[rVV10] Mo4Se5S3 in P1, neutral Se-on-S antisite (site 1 of 3), 24-atom cell, from the pure elements (remark: doubtful: it includes the strain energy of another functional's geometry): formation energy = 0.65 eV
[LDA] LiGaS₂(010) in Pna2₁, no. 33, 7.9-Å-thick slab: electron affinity = 3.76 eV
[PET-OMat-S (machine-learned potential)] MoFePtNi in P4mm (remark: without LO-TO splitting): highest zone-center phonon = 244 cm⁻¹
[RPBE] ordered Mg₂Sn₀.₅Si₀.₅O₄ in P2/m, no. 10, neutral magnesium vacancy (V_Mg) (5-fold site), relative to the pure elements, supercell of 28 atoms (remark: doubtful: it includes the strain energy of another functional's geometry): formation energy = 7.35 eV
[PBE] Si5C3Ge2 in C2 (remark: doubtful): electron effective mass = 0.25 electron masses
[PBEsol] AuGaPAs(112̄0) in R3m, no. 160, 5.8-Å-thick slab: electron affinity = 4.81 eV
[PBE] Hf₂TiMoSi₈ in P2, no. 3: density of states within about 0.4 eV of the Fermi level = 0.330 states/eV per atom
[PET-OMat-S (machine-learned potential)] ZnSiS₃ in R3m, no. 160 (remark: doubtful: it includes the strain energy of another functional's geometry): formation energy = -0.43 eV per atom